DFT results

Crystal & Space group & Case & Theory & Remark & E_f [eV per atom] \\
\hline
Sn2GeSiO8 & C2 & - & MACE-MPA-0+D3(BJ) (machine-learned potential) & - & -1.96 \\
Mn2AuZn & P4/mmm & - & GGA-PBEsol & - & 0.07 \\
Li2W3O9 & P-3m1 & - & GGA-PBEsol & - & -2.21 \\
La2MnPtO6 & P2_1/c & - & PBE+U & - & -2.72 \\
Li2TaNbO6 & R-3 & - & revTPSS & doubtful: it includes the strain energy of another functional's geometry & -2.50 \\
Tl2Ge2Br3I3 & Cm & - & GGA-PBEsol & - & -0.67 \\
HfMoN & P3m1 & - & GGA-PBE & doubtful: it includes the strain energy of another functional's geometry & -0.88 \\
AgCuAu2Sn2 & Cmcm & - & GGA-PBE & - & -0.09 \\
PbSi7C5Ge3 & Pm & - & PET-OMat-S (machine-learned potential) & doubtful: the cell isn't fully relaxed & 0.27 \\
Mo2NbCN2 & P3m1 & - & optB88-vdW & doubtful: it includes the strain energy of another functional's geometry & -0.65 \\
BeCdZnS3 & P3m1 & - & MACE-MPA-0 (machine-learned potential) & - & -0.74 \\
Hf5Zr2C7 & I4/mmm & - & GGA-PBEsol & - & -1.00 \\
MoWFe2Ga4Ge4 & I-42m & - & GGA-PBE & doubtful: it includes the strain energy of another functional's geometry & 0.04 \\
K3SbS4 & I-43m & - & GGA-PBEsol & - & -0.89 \\
CoPt2Fe & R-3m & - & GGA-PBEsol & doubtful & -0.05 \\
ReWMo2S8 & P-6m2 & - & PBE+D3(BJ) & - & -0.85 \\
CdBr2 & - & 2D slab & r²SCAN & - & -1.17 \\
Ga6Al2TeSe7 & P3m1 & - & r²SCAN & doubtful: it includes the strain energy of another functional's geometry & -0.69 \\
MgCdZn3O5 & R3m & - & GGA-PBEsol & doubtful: it includes the strain energy of another functional's geometry & -1.60 \\
PbZnSSe & Pmm2 & - & PET-OMat-S (machine-learned potential) & - & -0.48 \\
InB4Sb5 & Cm & - & SCAN & doubtful: it includes the strain energy of another functional's geometry & 0.42 \\
CdHgCl4 & C2/m & - & PET-OMAD-S+D3(BJ) (machine-learned potential) & - & -0.93 \\
ThCr2Si2-type SrPd2Sb2 & - & - & GGA-PBE & - & -0.74 \\
Pb2TaSnO6 & P4/mmm & - & MACE-MPA-0 (machine-learned potential) & - & -1.88 \\
TiTaCN & R3m & - & rev-vdW-DF2 & - & -1.23 \\
NbWCo4 & F-43m & - & GGA-PBEsol & - & -0.10 \\
TiMo3S4Te4 & P3m1 & - & rVV10 & - & -0.57 \\
In2GaBi3 & P3m1 & - & GGA-PBE & - & 0.02 \\
HoIr2Sn2 & I4/mmm & - & GGA-PBEsol & - & -0.40 \\
VSeTe & P-6m2 & P-6m2 site ordering, fraction of unlike pairs = 5% & LDA & - & -0.49 \\
LiS & P-62m & - & GGA-PBE & - & -0.92 \\
WZrS2Se2 & P3m1 & - & PET-MAD-S 1.6 (machine-learned potential) & doubtful: it includes the strain energy of another functional's geometry & -1.00 \\